Simulation summary

## CsTlAg₂Br₄ (I222, No. 23)
DFT-PBEsol results
volumetric mass density: 5.334 g cm⁻³
avg. NN distance rNN: 2.695 angstrom
cell length a: 7.792 angstrom
b: 8.205 angstrom
lattice parameter c: 8.498 angstrom
⟨d⟩ from the Ag site to its 2 NNs: 2.470 angstrom

## Nb6Mo5Ti (Immm)
DFT-r2SCAN results
E_f: -0.11 eV atom⁻¹

## KAlSe₂ (I4/mcm, No. 140), +2.4% biaxial strain in the (001) plane, other dimensions held
DFT-HSE06 results
avg. NN distance rNN: 2.619 angstrom
minimum first-shell distance around K: 3.218 angstrom
maximum first-shell K–neighbour separation r_max: 3.538 angstrom

## NaIn3As2Se2 (P-4m2)
DFT (LDA) results
remark: doubtful: the gap is so narrow that the bands may be inverted
me*: 0.04 m_e